With r2SCAN meta-GGA, we obtain for substitutional Bi on the P site at the In$_{0.5}$Al$_{0.5}$P/In$_{0.5}$Ga$_{0.5}$P(001) interface (at a coverage of 1.55 × 10¹⁴ atoms cm⁻²) a segregation energy (from the interior of In0.5Ga0.5P) of 0.00 eV, a segregation energy (from the interior of In0.5Al0.5P) of -0.22 eV, a partition energy (inside In0.5Al0.5P less inside In0.5Ga0.5P) of 0.22 eV and a shift of the band offsets (In0.5Al0.5P less In0.5Ga0.5P) of 0.00 eV.
Calculations on (100)-oriented NiSi contact on (111)-oriented silicon, with antimony substituted for silicon at the interface (at a coverage of 0.65 × 10¹⁴ atoms cm⁻²) with r2SCAN meta-GGA (remark: the contact is strongly strained; the reference site may not be converged; an idealized interface; this method failed its lab check) yield a segregation energy (from the interior of Si) of -0.53 eV and a segregation energy (from the interior of NiSi) of -0.87 eV.
With r2SCAN meta-GGA, we obtain for Li as an interstitial at the interface of Ge on Si(110) (1.59×10¹⁴ per cm²) a segregation energy (from the interior of Si) of -0.06 eV, a segregation energy (from the interior of Ge) of 0.01 eV and a partition energy (inside Ge less inside Si) of -0.07 eV.
With r2SCAN meta-GGA, we obtain for interstitial H at the Pd(001)/GaAs(001) interface (at a coverage of 0.78 × 10¹⁴ atoms cm⁻²) (remark: an idealized interface; this method failed its lab check on Si and Ge) a segregation energy (from the interior of GaAs) of -2.04 eV, a segregation energy (from the interior of Pd) of -0.19 eV and a shift of the electron barrier (doped less clean) of 0.00 eV.
With HSE06 hybrid DFT, we obtain for fluorine interstitial defect at the interface of SiO$_{2}$ with silicon (110), graded model (at a coverage of 1.59 × 10¹⁴ atoms cm⁻²) (remark: another sort of site lies lower; a nearly equal site gives another shift; an idealized interface; this method failed its lab check) a segregation energy (from the interior of Si) of -1.69 eV and a potential step from the dopant (rise of SiO2's bands against Si's) of 0.26 eV.
Calculations on Au(001) contact on β-Ga$_{2}$O$_{3}$(100) with Ga replaced by Si at the interface (at a coverage of 2.83 × 10¹⁴ atoms cm⁻²) with HSE06 hybrid DFT (remark: a lone dopant may differ; an idealized interface; the same calculation in r2SCAN failed its lab check on Si and Ge) yield a segregation energy (from the interior of β-Ga2O3) of -0.59 eV.
With HSE06 hybrid DFT, we obtain for substitutional Sc on the Ga or In site at the In$_{0.5}$Ga$_{0.5}$P/GaAs(001) heterointerface (at a coverage of 1.56 × 10¹⁴ atoms cm⁻²) a segregation energy (from the interior of GaAs) of -0.37 eV, a segregation energy (from the interior of In0.5Ga0.5P) of 0.13 eV, a partition energy (inside In0.5Ga0.5P less inside GaAs) of -0.50 eV and a shift of the band offsets (In0.5Ga0.5P less GaAs) of 0.01 eV.
Calculations on substitutional Sc on the Al or Ga site at the AlAs/GaAs(001) heterointerface (at a coverage of 0.78 × 10¹⁴ atoms cm⁻²) with r2SCAN meta-GGA yield a segregation energy (from the interior of GaAs) of -0.11 eV, a segregation energy (from the interior of AlAs) of 0.04 eV and a shift of the band offsets (AlAs less GaAs) of 0.02 eV.
Calculations on Pt dopant on the interfacial Ni site of the NiSi(001)/Si(001) contact (at a coverage of 0.56 × 10¹⁴ atoms cm⁻²) with r2SCAN meta-GGA (remark: the contact is strongly strained; an idealized interface; this method failed its lab check) yield a segregation energy (from the interior of NiSi) of -0.27 eV.
With r2SCAN meta-GGA, we obtain for (001)-oriented MoSi$_{2}$ contact on (110)-oriented silicon, with nitrogen substituted for silicon at the interface (at a coverage of 1.59 × 10¹⁴ atoms cm⁻²) (remark: another sort of site lies lower; the contact is strongly strained; the reference site may not be converged; a lone dopant may differ; an idealized interface; this method failed its lab check) a segregation energy (from the interior of Si) of -1.83 eV, a segregation energy (from the interior of MoSi2) of -3.86 eV and a partition energy (inside MoSi2 less inside Si) of 2.03 eV.
With r2SCAN meta-GGA, we obtain for an interstitial hydrogen atom at the interface of InAs grown on (001)-oriented GaSb (at a coverage of 1.33 × 10¹⁴ atoms cm⁻²) a segregation energy (from the interior of GaSb) of -0.02 eV, a segregation energy (from the interior of InAs) of -0.06 eV and a partition energy (inside InAs less inside GaSb) of 0.04 eV.
With HSE06 hybrid DFT, we obtain for substitutional N on the As site at the Al$_{0.25}$Ga$_{0.75}$As/GaAs(001) interface (at a coverage of 1.56 × 10¹⁴ atoms cm⁻²) a segregation energy (from the interior of GaAs) of -0.34 eV, a segregation energy (from the interior of Al0.25Ga0.75As) of -0.01 eV, a partition energy (inside Al0.25Ga0.75As less inside GaAs) of -0.33 eV and a shift of the band offsets (Al0.25Ga0.75As less GaAs) of 0.05 eV.
Calculations on W substituting for Ti at the C54-TiSi$_{2}$(311)/Si(111) interface (at a coverage of 0.43 × 10¹⁴ atoms cm⁻²) with r2SCAN meta-GGA (remark: a nearly equal site gives another shift; the contact is strongly strained; an idealized interface; this method failed its lab check) yield a segregation energy (from the interior of C54-TiSi2) of 0.15 eV.
With HSE06 hybrid DFT, we obtain for Ge substituting for Si at the C54-TiSi$_{2}$(111)/Si(001) interface (at a coverage of 1.12 × 10¹⁴ atoms cm⁻²) (remark: an idealized interface; the same calculation in r2SCAN failed its lab check) a segregation energy (from the interior of Si) of -0.03 eV, a segregation energy (from the interior of C54-TiSi2) of -0.31 eV, a partition energy (inside C54-TiSi2 less inside Si) of 0.28 eV and a shift of the electron barrier (doped less clean) of -0.01 eV.
Calculations on Sb_As at the Pt(001)/GaAs(001) interface (at a coverage of 1.56 × 10¹⁴ atoms cm⁻²) with HSE06 hybrid DFT (remark: an idealized interface; the same calculation in r2SCAN failed its lab check on Si and Ge) yield a segregation energy (from the interior of GaAs) of -0.36 eV.
Calculations on HfN(111)//GaN(0001) interface, Si on Ga site (at a coverage of 2.85 × 10¹⁴ atoms cm⁻²) with r2SCAN meta-GGA (remark: the reference site may not be converged; a lone dopant may differ; an idealized interface; this method failed its lab check on Si and Ge) yield a segregation energy (from the interior of GaN) of -1.11 eV.
Calculations on Sb_Ge or Sb_Si substitutional defect at the PtSi(110)/Si$_{0.5}$Ge$_{0.5}$(111) interface (at a coverage of 1.25 × 10¹⁴ atoms cm⁻²) with HSE06 hybrid DFT (remark: the reference site may not be converged; a lone dopant may differ; an idealized interface; the same calculation in r2SCAN failed its lab check) yield a segregation energy (from the interior of Si0.5Ge0.5) of -1.14 eV, a segregation energy (from the interior of PtSi) of -1.83 eV and a partition energy (inside PtSi less inside Si0.5Ge0.5) of 0.69 eV.
Calculations on (101)-oriented TiSi contact on (001)-oriented silicon, with carbon substituted for silicon at the interface (at a coverage of 1.69 × 10¹⁴ atoms cm⁻²) with r2SCAN meta-GGA (remark: another sort of site lies lower; a lone dopant may differ; an idealized interface; this method failed its lab check) yield a segregation energy (from the interior of Si) of -0.17 eV, a segregation energy (from the interior of TiSi) of -0.62 eV, a partition energy (inside TiSi less inside Si) of 0.45 eV and a shift of the electron barrier (doped less clean) of 0.03 eV.
With r2SCAN meta-GGA, we obtain for Cl as an interstitial at the interface of SiO2 on Si(111), graded model (1.95×10¹⁴ per cm²) (remark: another sort of site lies lower; a lone dopant may differ; an idealized interface; this method failed its lab check) a segregation energy (from the interior of Si) of -2.70 eV and a potential step from the dopant (rise of SiO2's bands against Si's) of -0.10 eV.
Calculations on Cl as an interstitial at the interface of PtSi(001) on Si(001) (0.84×10¹⁴ per cm²) with HSE06 hybrid DFT (remark: another sort of site lies lower; an idealized interface; the same calculation in r2SCAN failed its lab check) yield a segregation energy (from the interior of Si) of -3.04 eV, a segregation energy (from the interior of PtSi) of -4.94 eV, a partition energy (inside PtSi less inside Si) of 1.90 eV and a shift of the electron barrier (doped less clean) of -0.11 eV.
With r2SCAN meta-GGA, we obtain for S replacing Ge or Si at the interface between Si$_{0.75}$Ge$_{0.25}$ and the Si(110) substrate (at a coverage of 1.19 × 10¹⁴ atoms cm⁻²) (remark: the alloy is an ordered stand-in) a segregation energy (from the interior of Si) of -0.09 eV, a segregation energy (from the interior of Si0.75Ge0.25) of 0.03 eV and a partition energy (inside Si0.75Ge0.25 less inside Si) of -0.12 eV.
With HSE06 hybrid DFT, we obtain for substitutional Tl on the Si site at the GaP/Si(001) interface (at a coverage of 1.69 × 10¹⁴ atoms cm⁻²) a segregation energy (from the interior of Si) of -0.70 eV.
With r2SCAN meta-GGA, we obtain for (110)-oriented WSi$_{2}$ contact on (001)-oriented silicon, with antimony substituted for silicon at the interface (at a coverage of 1.12 × 10¹⁴ atoms cm⁻²) (remark: a nearly equal site gives another shift; the reference site may not be converged; an idealized interface; this method failed its lab check) a segregation energy (from the interior of Si) of -0.89 eV, a segregation energy (from the interior of WSi2) of -2.45 eV and a partition energy (inside WSi2 less inside Si) of 1.55 eV.
Calculations on In in place of Si at the interface of SiO2 on Si(111), abrupt model (0.49×10¹⁴ per cm²) with r2SCAN meta-GGA (remark: an idealized interface; this method failed its lab check) yield a segregation energy (from the interior of Si) of -0.48 eV.
With r2SCAN meta-GGA, we obtain for Sb in place of N at the interface of In0.25Ga0.75N on GaN(0001) (2.85×10¹⁴ per cm²) a segregation energy (from the interior of GaN) of -0.64 eV, a segregation energy (from the interior of In0.25Ga0.75N) of -0.14 eV and a partition energy (inside In0.25Ga0.75N less inside GaN) of -0.50 eV.
Calculations on type-A NiSi$_{2}$ contact on Si(111), NiSi$_{2}$(111)∥Si(111), with Al dopant atoms on interfacial Si sites (at a coverage of 1.95 × 10¹⁴ atoms cm⁻²) with r2SCAN meta-GGA (remark: an idealized interface; this method failed its lab check) yield a segregation energy (from the interior of Si) of -1.54 eV, a segregation energy (from the interior of NiSi2) of 0.43 eV, a partition energy (inside NiSi2 less inside Si) of -1.97 eV and a shift of the electron barrier (doped less clean) of 0.08 eV.
With HSE06 hybrid DFT, we obtain for N in place of Ge or Si at the interface of CoSi2(001) on Si0.5Ge0.5(001) (1.62×10¹⁴ per cm²) (remark: another sort of site lies lower; the contact is strongly strained; an idealized interface; the same calculation in r2SCAN failed its lab check) a segregation energy (from the interior of Si0.5Ge0.5) of -2.82 eV, a segregation energy (from the interior of CoSi2) of -4.48 eV and a partition energy (inside CoSi2 less inside Si0.5Ge0.5) of 1.66 eV.
Calculations on PtSi(001)/Si(001) interface with interstitial F (at a coverage of 0.84 × 10¹⁴ atoms cm⁻²) with r2SCAN meta-GGA (remark: another sort of site lies lower; an idealized interface; this method failed its lab check) yield a segregation energy (from the interior of Si) of -2.02 eV, a segregation energy (from the interior of PtSi) of -2.81 eV and a partition energy (inside PtSi less inside Si) of 0.79 eV.
With r2SCAN meta-GGA, we obtain for interfacial Se_As in TiN(001)/In$_{0.5}$Ga$_{0.5}$As(001) (at a coverage of 0.72 × 10¹⁴ atoms cm⁻²) (remark: the reference site may not be converged; an idealized interface; this method failed its lab check on Si and Ge) a segregation energy (from the interior of In0.5Ga0.5As) of -1.07 eV.
Calculations on Ge in place of Si at the interface of NiSi(010) on Si(001) (0.84×10¹⁴ per cm²) with r2SCAN meta-GGA (remark: an idealized interface; this method failed its lab check) yield a segregation energy (from the interior of Si) of -0.02 eV, a segregation energy (from the interior of NiSi) of -0.46 eV and a shift of the electron barrier (doped less clean) of -0.01 eV.
Calculations on S in place of Ge at the interface of GaAs on Ge(110) (1.46×10¹⁴ per cm²) with HSE06 hybrid DFT (remark: another sort of site lies lower) yield a segregation energy (from the interior of Ge) of -0.50 eV and a shift of the band offsets (GaAs less Ge) of 0.42 eV.
Calculations on F as an interstitial at the interface of In0.25Ga0.75N on GaN(0001) (2.85×10¹⁴ per cm²) with HSE06 hybrid DFT yield a segregation energy (from the interior of GaN) of -0.62 eV, a segregation energy (from the interior of In0.25Ga0.75N) of 0.03 eV and a partition energy (inside In0.25Ga0.75N less inside GaN) of -0.65 eV.